{"compound": "MoCl5(ads) on Mo(111)", "method": "optB88-vdW//rev-vdW-DF2", "remark": "the same calculation in rev-vdW-DF2 missed its lab check; some starts fell apart, so it may be short-lived", "surface binding energy of the adsorbate, Eb (negative if bound) [eV]": -6.86, "formation energy relative to Mo(s), HCl(g) and H2(g) [eV]": -7.88}
{"compound": "MoCl5 on the clean, siloxane-closed (0001) surface of α-quartz SiO2", "system": "molecular adsorbate, areal density 0.70 nm⁻²", "method": "RPBE-D3//r²SCAN+rVV10", "remark": "not checked against measurements", "adsorption energy, negative when adsorption is favourable [eV]": -0.46}
{"compound": "CH3CH2OH adsorbed on Ir(111)", "method": "r²SCAN+rVV10//rev-vdW-DF2", "remark": "the same calculation in rev-vdW-DF2 missed its lab check", "surface binding energy of the adsorbate, Eb (negative if bound) [eV]": -1.00, "formation energy E_f with respect to gaseous CH4, H2O and H2 [eV]": 0.84}
{"compound": "cyclo[C(CH2CH3)CH2CH2CH2CH] adsorbed on Al/Ni-terminated NiAl(110)", "method": "r²SCAN+rVV10//rev-vdW-DF2", "remark": "the same calculation in rev-vdW-DF2 missed its lab check", "surface binding energy of the adsorbate, Eb (negative if bound) [eV]": -0.75, "formation energy referenced to gas-phase CH4 and H2 [eV]": 5.91}
{"compound": "Cl2 adsorbed on hydroxylated anatase TiO2(001), with 4.7 terminal OH per nm²", "system": "coverage 0.78 per nm², intact", "method": "r²SCAN+rVV10", "remark": "not checked against measurements; the real surface's reconstruction is left out", "adsorption energy, negative when adsorption is favourable [eV]": -0.35}
{"compound": "SiF4 on Si(100)(2×1) with a single OH and a single H on each dimer, the OH groups aligned on one side of the row", "system": "molecular adsorbate, areal density 0.85 nm⁻²", "method": "RPBE-D3//r²SCAN+rVV10", "remark": "not checked against measurements", "adsorption energy, negative when adsorption is favourable [eV]": -0.25}
{"compound": "EtOH adsorbed on β-Si3N4(0001) with 6.0 NH2 and 6.0 NH per nm²", "system": "coverage 0.67 per nm², intact", "method": "RPBE-D3//r²SCAN+rVV10", "remark": "not checked against measurements", "adsorption energy, negative when adsorption is favourable [eV]": -0.58}
{"compound": "(CH3)2NNH2(ads) on Ru(0001)", "method": "r²SCAN+rVV10//rev-vdW-DF2", "remark": "the same calculation in rev-vdW-DF2 missed its lab check", "surface binding energy of the adsorbate, Eb (negative if bound) [eV]": -2.06, "formation energy E_f with respect to gaseous CH4, NH3 and H2 [eV]": 1.69}
{"compound": "RuO4 on a-Al2O3 with 7.2 F per nm²", "system": "molecular adsorbate, areal density 0.90 nm⁻²", "method": "ωB97M-V//r²SCAN+rVV10", "remark": "not checked against measurements; one small patch, and a learned potential made the glass; the surface is metastable, as it has a lower form", "adsorption energy, negative when adsorption is favourable [eV]": -0.88}
{"compound": "hexafluorobutadiene adsorbed on a free monolayer of MoS2", "system": "molecular adsorbate, areal density 0.72 nm⁻²", "method": "r²SCAN+rVV10", "remark": "not checked against measurements", "adsorption energy, negative when adsorption is favourable [eV]": -0.46}
{"compound": "HNMe2 adsorbed on bare amorphous InGaZnO4", "system": "molecular adsorbate, areal density 0.86 nm⁻²", "method": "ωB97M-V//r²SCAN+rVV10", "remark": "not checked against measurements; one small patch, and a learned potential made the glass", "adsorption energy, negative when adsorption is favourable [eV]": -1.91}
{"compound": "Hf(OMe)4 adsorbed on hydroxylated monoclinic HfO2(-111), with 2.3 terminal OH and 2.3 bridging OH per nm²", "system": "coverage 0.76 per nm², intact", "method": "RPBE-D3//r²SCAN+rVV10", "remark": "not checked against measurements; counts from the monomer, though the vapour can be largely dimers; a bond of the surface opens", "adsorption energy, negative when adsorption is favourable [eV]": -3.28}
{"compound": "SiH3NMe2 adsorbate on the bare Cu(111) surface", "system": "molecular adsorbate, areal density 1.14 nm⁻²", "method": "rev-vdW-DF2", "remark": "the same calculation in r2SCAN+rVV10 missed its lab check", "adsorption energy, negative when adsorption is favourable [eV]": -0.85}
{"compound": "CF4 adsorbate on a bare m-ZrO2(-111) slab", "system": "molecular adsorbate, areal density 0.75 nm⁻²", "method": "RPBE-D3//r²SCAN+rVV10", "remark": "not checked against measurements", "adsorption energy, negative when adsorption is favourable [eV]": -0.13}
{"compound": "GeH4 on O-terminated TiN(111), with 1 ML O in the next-layer N sites and 1/3 of the O atoms capped by H", "system": "molecular adsorbate, areal density 1.08 nm⁻²", "method": "r²SCAN+rVV10", "remark": "not checked against measurements; an idealized termination", "adsorption energy, negative when adsorption is favourable [eV]": -0.29}
{"compound": "cyclo[C(CH2CH3)CH2CH2CH2CH] adsorbed on Ni(111)", "method": "RPBE//rev-vdW-DF2", "remark": "the same calculation in rev-vdW-DF2 missed its lab check", "surface binding energy of the adsorbate, Eb (negative if bound) [eV]": 0.70, "formation energy referenced to gas-phase CH4 and H2 [eV]": 7.49}